Calculated properties

## Pd5HgP (space group P4/mmm)
r2SCAN results
mean Bader basin volume (Pd): 15.9 Å³
mean Bader basin volume (Hg): 17.7 Å³
mean Bader basin volume (P): 12.2 Å³

## Rb2LiBiF6 (space group Fm-3m)
r2SCAN results
mean Bader basin volume (Rb): 24.4 Å³
mean Bader basin volume (Li): 3.1 Å³
mean Bader basin volume (Bi): 16.5 Å³
mean Bader basin volume (F): 15.7 Å³

## RbLa2CuS4 (space group Cmcm)
r2SCAN+rVV10 results
mean Bader basin volume (Rb): 27.0 Å³
mean Bader basin volume (La): 21.1 Å³
mean Bader basin volume (Cu): 14.4 Å³
mean Bader basin volume (S): 31.3 Å³

## BaIrAl3 (space group Pm-3m)
r2SCAN results
mean Bader basin volume (Ba): 27.9 Å³
mean Bader basin volume (Ir): 45.5 Å³
mean Bader basin volume (Al): 13.2 Å³

## Li2Sn3Br8 (space group C2/m)
r2SCAN+rVV10 results
mean Bader basin volume (Li): 4.0 Å³
mean Bader basin volume (Sn): 23.5 Å³
mean Bader basin volume (Br): 40.9 Å³

## BaMn(PO4)ClF (space group P21/c)
r2SCAN+U results
mean Bader basin volume (Ba): 24.1 Å³
mean Bader basin volume (Mn): 8.2 Å³
mean Bader basin volume (P): 2.7 Å³
mean Bader basin volume (O): 14.0 Å³
mean Bader basin volume (Cl): 28.8 Å³
mean Bader basin volume (F): 14.1 Å³

## RbCuF3 (rubidium copper trifluoride) (space group I4/mcm)
r2SCAN+U results
mean Bader basin volume (Rb): 22.1 Å³
mean Bader basin volume (Cu): 9.1 Å³
mean Bader basin volume (F): 13.3 Å³

## CuNb4C2S4 (space group P3m1)
r2SCAN+rVV10 results
mean Bader basin volume (Cu): 12.4 Å³
mean Bader basin volume (Nb): 11.6 Å³
mean Bader basin volume (C): 12.0 Å³
mean Bader basin volume (S): 21.2 Å³